According to r²SCAN, Ac5O12Sn2 (#12) has a shortest Sn–O bond length of 2.05 angstrom and a shortest Ac–O bond length of 2.50 angstrom.

According to r²SCAN, CaYPd2 (P4/mmm) has a C11 of 117 GPa, a C12 of 49.4 GPa, a C13 of 43.9 GPa, a C33 of 111 GPa, a C44 of 25.3 GPa and a C66 of 30.8 GPa.

According to r2SCAN+rVV10, AuKO2Tl2 (#58) has a m*_DOS (electrons) of 0.68 m_0, an effective DOS N_c (T = 300 K) of 1.4e+19 cm^-3, a gap to the next-higher conduction band of 0.68 eV, a hole effective mass of 1.5 m_0, a density of states effective mass of holes of 3.4 m_0 and a valence-band effective DOS at 300 K of 1.6e+20 cm^-3.

According to r²SCAN, AuMg6Sn2 (#71) has a PDOS(E_F) of gold 5d orbitals per eV per atom of Au of 0.015, a PDOS(E_F) of tin 5s orbitals per eV per atom of Sn of 0.044 and a PDOS(E_F) of tin 5p orbitals per eV per atom of Sn of 0.64.

According to r²SCAN, Ag3Al4Ba2Ga (#115) has a product of resistivity and electron mean free path along the least favourable axis of 35.8 ×10⁻¹⁶ Ω m².

At the r2SCAN+rVV10 level, AuRbTe (#51) shows a m_e* along a of 0.20 m_0, an electron effective mass along [010] of 0.86 m_0 and an electron effective mass m_e* along the c direction of 0.87 m_0.

At the r2SCAN+rVV10 level, BrClCo2Te2 (#25) shows a formation energy from the elements of -0.37 eV/atom.

According to r²SCAN, Ga3In (#225) has a Bader volume averaged over In sites of 22.0 Å^3 and a Bader volume averaged over Ga sites of 19.8 Å^3.